Ta₃W₄Ag [Pm], +0.5% uniaxial strain along [010] | PBE | average volume per atom: 17.0 Å^3/atom